First-principles data

Within PBEsol, a free-standing 2D crystal of La2GeBr2 (+1.6% equibiaxial in-plane strain) is found to have a calculated direct gap E_g,dir of 0.515 eV.
Within PBEsol+U, Na2Cu2TeO6 (space group C2/m, monoclinic) is found to have a magnetic moment of 0.00 Bohr magnetons per atom.